{"compound": "MnNi5Al", "space_group": "P4/mmm", "method": "HSE06", "remark": "not the ground state; doubtful: it relaxed to a cell whose proportions differ from the given one's by over 8%", "enthalpy of formation [eV per atom]": -0.08}
{"compound": "GaNb2Si", "space_group": "P63/mmc", "method": "PET-OMAD-S (machine-learned potential)", "enthalpy of formation [eV per atom]": -0.25}
{"compound": "VFeO4", "space_group": "C2/m", "method": "PBEsol", "remark": "not the ground state; doubtful", "enthalpy of formation [eV per atom]": -1.87, "expt.": "VFeO4 (P-1): formation enthalpy = -277.72 kcal/mol (298 K)"}
{"compound": "AlCr2VB4", "space_group": "Pmmm", "method": "PBEsol", "enthalpy of formation [eV per atom]": -0.64}
{"compound": "Ba2GaO3Br", "space_group": "P4/nmm", "method": "PBEsol", "enthalpy of formation [eV per atom]": -2.45}
{"compound": "AlWO4", "space_group": "I41/a", "method": "r²SCAN", "enthalpy of formation [eV per atom]": -2.60}
{"compound": "Zn3Ge", "space_group": "P63/mmc", "method": "PET-OMat-S (machine-learned potential)", "enthalpy of formation [eV per atom]": 0.13}
{"compound": "Bi2ZrTi3P2", "space_group": "P-6m2", "system": "P3m1 atomic arrangement with 23% mixed pairs", "method": "PBEsol", "remark": "doubtful: a label or description may not fit the structure that was computed", "enthalpy of formation [eV per atom]": -0.90}
{"compound": "Pb4SSe2Te", "space_group": "I-42m", "method": "r²SCAN", "enthalpy of formation [eV per atom]": -0.39}
{"compound": "Mo5V2", "space_group": "C2/m", "method": "LDA", "remark": "doubtful: it includes the strain energy of another functional's geometry", "enthalpy of formation [eV per atom]": -0.09}
{"compound": "Zr2TiHfTe8", "space_group": "C2", "method": "r²SCAN+D3(BJ)", "enthalpy of formation [eV per atom]": -0.98}
{"compound": "TiZnCu2Se4", "space_group": "I-42m", "method": "SevenNet-0 (machine-learned potential)", "enthalpy of formation [eV per atom]": -0.59}
{"compound": "Al5GaPBi2Sb3", "space_group": "Cm", "method": "LDA", "remark": "doubtful: it includes the strain energy of another functional's geometry", "enthalpy of formation [eV per atom]": -0.11}
{"compound": "Hf2Nb3CrN6", "space_group": "P3m1", "method": "r²SCAN", "remark": "doubtful", "enthalpy of formation [eV per atom]": -1.30}
{"compound": "Li3NaO4", "space_group": "P1", "system": "P1 configuration", "method": "PBEsol", "remark": "doubtful: a label or description may not fit the structure that was computed", "enthalpy of formation [eV per atom]": -1.34}
{"compound": "Ca10SeSTe8", "space_group": "C222", "method": "PET-OMat-S (machine-learned potential)", "remark": "doubtful: it relaxed to a cell whose proportions differ from the given one's by over 8%", "enthalpy of formation [eV per atom]": -1.50}
{"compound": "HgCdSe2", "space_group": "I-42d", "method": "PET-MAD-S 1.6 (machine-learned potential)", "enthalpy of formation [eV per atom]": -0.51}
{"compound": "LaScCu2O4", "space_group": "P-3m1", "method": "RPA@r²SCAN", "enthalpy of formation [eV per atom]": -2.40}
{"compound": "Cd3Hg2Te5", "space_group": "R3m", "method": "r²SCAN", "enthalpy of formation [eV per atom]": -0.41}
{"compound": "Zn3Mg3S4Te2", "space_group": "P3m1", "method": "r²SCAN", "enthalpy of formation [eV per atom]": -1.01}
{"compound": "Ni2RhCo7", "space_group": "P3m1", "method": "PBEsol", "enthalpy of formation [eV per atom]": 0.04}
{"compound": "Bi4S3", "space_group": "R-3m", "method": "r²SCAN+D3(BJ)", "enthalpy of formation [eV per atom]": -0.31}
{"compound": "Al8Ti3Ta", "space_group": "Cm", "method": "HSE06", "remark": "doubtful: it includes the strain energy of another functional's geometry", "enthalpy of formation [eV per atom]": -0.45}
{"compound": "V2Zr2CN3", "space_group": "Cmmm", "method": "LDA", "remark": "doubtful: it includes the strain energy of another functional's geometry", "enthalpy of formation [eV per atom]": -1.60}